| Formula | System | Functional | Total hafnium spin population [electrons] | Total nitrogen spin population [electrons] | Total oxygen spin population [electrons] | Total strontium spin population [electrons] |
|---|---|---|---|---|---|---|
| monoclinic HfO₂ | substitutional nitrogen impurity at the oxygen site next to a substitutional strontium impurity at the hafnium site, charge +2, spin 1/2, on the O site with 3 Hf at a mean 2.08 Å, about C1 symmetry | r2SCAN on HSE06 geometries | 0.02 | 0.67 | 0.31 | 0.00 |